Simulation summary

r2SCAN with semicore states gives an O atom (bonded to 3 In at 2.06 to 2.11 Å) in amorphous In-Zn mixed oxide with a molar In-to-Zn ratio of 2:1 (defect-free, quenched sample 1) (remark: such values missed their lab check; a learned potential made the glass; the sign means little, as η is near 1) a quadrupole coupling C_Q of ¹⁷O of -4.21 MHz.

r2SCAN ΔSCF gives an O atom (neighbours Ga at 1.98 Å (which has 4 O), In at 2.13 Å (5 O), Zn at 2.16 Å (5 O), In at 2.20 Å (5 O); 2.27 Å from the defect) at an O vacancy (charge +2; the missing O was bonded to 1 In, 2 Ga and 1 Zn; nearest metals Ga at 2.3 Å, In at 2.4 Å, Ga at 2.5 Å, Ga at 2.8 Å and Zn at 2.9 Å) in InGaZnO4 in the amorphous state (remark: not checked against measurements; a learned potential made the glass; without the cell's charged background, about 0.2 eV higher per unit of positive charge) a core-level O 1s binding-energy shift (relative to its element's mean in the defect-free film) of 0.35 eV.

ωB97M-V/SMD//B3LYP-D4 predicts that the aqueous oxidation of the Si-P bond of SiH2(OH)-PH2 (a cluster model of phosphorus-doped silicon) by peracetic acid (3 further explicit waters, etchant at 1 mol/L, multistep oxidation) (remark: this method missed its lab check; B3LYP-D4 and ωB97M-V disagree, so the saddle may be misplaced) has a gas-phase electronic part of the Gibbs energy barrier at 25 °C of 32.5 kJ/mol, a continuum solvation part of the Gibbs energy barrier at 25 °C of 11.5 kJ/mol, a zero-point part of the Gibbs energy barrier at 25 °C of 1.3 kJ/mol, a thermal enthalpy part of the Gibbs energy barrier at 25 °C of 1.3 kJ/mol and an entropic (-TΔS) part of the Gibbs energy barrier at 25 °C of 46.9 kJ/mol.

ωB97X-D3(BJ) predicts that an intermediate of the gas-phase ligand exchange Co(tmeda)Cl2 + AlH3 → CoH(tmeda)Cl + AlH2Cl (quartet, with both the old and the new bonds; tmeda: tetramethylethylenediamine) has a Al-Cl distance (bond that the reaction forms) of 2.24 Å and a Al-Cl Mayer bond order (bond that the reaction forms) of 0.74.